r2SCAN meta-GGA predicts that WMnFeAl (F-43m) has a density of states within about 0.2 eV of the Fermi level of 0.134 states/eV per atom, a shear modulus (Hill average) of 164.7 GPa, a Young's modulus (Hill average) of 409.5 GPa, an elastic constant C11 of 478.2 GPa, an elastic constant C12 of 160.0 GPa and an elastic constant C44 of 168.5 GPa. DFT-LDA gives PdSe (Fm-3m) a density of states within about 0.2 eV of the Fermi level of 0.549 states/eV per atom, a mean Fermi velocity of 9.712 10⁵ m/s and an energy relative to the R-3m structure of 19.52 meV/atom. mBEEF gives Mg5Pd4Pt (P4/mmm) (shear strain of +3.38% between the [100] and [001] directions) (remark: doubtful) a density of states within about 0.2 eV of the Fermi level of 0.233 states/eV per atom. HSE06+D3(BJ) gives ZrSeTe (C2/m) (-1.6% uniaxial strain parallel to [010]) a density of states within about 0.2 eV of the Fermi level of 0.046 states/eV per atom. HISS predicts that Y3Co2In3 (P-62m) has a density of states within about 0.2 eV of the Fermi level of 0.474 states/eV per atom. BEEF-vdW predicts that LaCr2Si2 (I4/mmm) (-1.6% uniaxial strain parallel to [110]) has a density of states within about 0.2 eV of the Fermi level of 0.506 states/eV per atom and a largest spin moment on one atom of 2.238 μB. r2SCAN meta-GGA predicts that NiCu5 (Cmmm) (pressure: 5 GPa) has a density of states within about 0.2 eV of the Fermi level of 0.355 states/eV per atom. DFT (PBEsol) predicts that Y2Pt6Al (C2/m) (biaxial ε_∥ = -0.75%, (001) plane) has a density of states within about 0.2 eV of the Fermi level of 0.450 states/eV per atom, an energy relative to the unstrained cell of 1.993 meV/atom and a mean in-plane stress, positive in tension of -2.412 GPa. DFT (PBEsol) gives Nb4Ni3 (P6/mmm) a density of states within about 0.2 eV of the Fermi level of 1.035 states/eV per atom, a shear modulus (Hill average) of 110.4 GPa, a Young's modulus (Hill average) of 282.5 GPa, an elastic constant C11 of 381.0 GPa, an elastic constant C12 of 132.8 GPa and an elastic constant C13 of 117.4 GPa. TM predicts that CoNiB2 (Amm2) has a density of states within about 0.2 eV of the Fermi level of 0.501 states/eV per atom and a mean Fermi velocity of 3.378 10⁵ m/s. r2SCAN+SOC predicts that Nb7Ru (Im-3m) (+3% uniaxial strain parallel to [001]) has a density of states within about 0.2 eV of the Fermi level of 1.052 states/eV per atom, an energy relative to the unstrained cell of 9.384 meV/atom and a uniaxial stress, positive in tension of 6.065 GPa. rSCAN gives Ba2CaN2 (I4/mmm) a density of states within about 0.2 eV of the Fermi level of 0.841 states/eV per atom. r2SCAN meta-GGA gives PdS (P63/mmc) (biaxial ε_∥ = -2%, (0001) plane) a density of states within about 0.2 eV of the Fermi level of 0.494 states/eV per atom, an energy relative to the unstrained cell of 6.244 meV/atom and a mean in-plane stress, positive in tension of -3.116 GPa. HSE06 hybrid DFT predicts that ZrPdGa (P63/mmc) has a density of states within about 0.2 eV of the Fermi level of 0.452 states/eV per atom. r2SCAN-L gives Cd2MnReO6 (Fm-3m) (remark: doubtful) a density of states within about 0.2 eV of the Fermi level of 0.432 states/eV per atom, a spin polarisation near the Fermi level of -3.59 % and a largest spin moment on one atom of 2.860 μB. MS0 gives A15 Cr3Pt (Pm-3n) a density of states within about 0.2 eV of the Fermi level of 1.420 states/eV per atom. rMS-RPBEl gives AgAu4Sn (F-43m) a density of states within about 0.2 eV of the Fermi level of 0.561 states/eV per atom. r2SCAN meta-GGA predicts that YSn3 (Pm-3m) (on the lattice of USn3) has a density of states within about 0.2 eV of the Fermi level of 0.518 states/eV per atom, a mean Fermi velocity of 7.820 10⁵ m/s, a shear modulus (Hill average) of 19.29 GPa, a Young's modulus (Hill average) of 52.76 GPa, an elastic constant C11 of 79.37 GPa and an elastic constant C12 of 60.05 GPa. DFT (PBEsol) gives Sr2HfSnSe6 (P4mm) a density of states within about 0.2 eV of the Fermi level of 0.361 states/eV per atom. HISS predicts that Ba2PtCu (R3m) (biaxial ε_∥ = -2.25%, (0001) plane) has a density of states within about 0.2 eV of the Fermi level of 0.779 states/eV per atom, a mean Fermi velocity of 3.758 10⁵ m/s, an energy relative to the unstrained cell of 9.634 meV/atom and a mean in-plane stress, positive in tension of -1.810 GPa. rev-vdW-DF2 predicts that W2TiS2Se4 (P3m1) (-3.6% uniaxial strain along [11-20], other dimensions held) has a density of states within about 0.2 eV of the Fermi level of 0.247 states/eV per atom, an energy relative to the unstrained cell of 15.85 meV/atom and a uniaxial stress, positive in tension of -7.089 GPa. HISS predicts that In2PbC (P63/mmc) has a density of states within about 0.2 eV of the Fermi level of 0.202 states/eV per atom, a shear modulus (Hill average) of 33.41 GPa, a Young's modulus (Hill average) of 86.63 GPa, an elastic constant C11 of 149.1 GPa, an elastic constant C12 of 70.30 GPa and an elastic constant C13 of 28.61 GPa. DFT-LDA gives NiPtCuAl3 (Pmm2) (pressure: 7.5 GPa) a density of states within about 0.2 eV of the Fermi level of 0.413 states/eV per atom. HSE06 hybrid DFT predicts that Ta3Sb4 (I4/mmm) has a density of states within about 0.2 eV of the Fermi level of 0.347 states/eV per atom.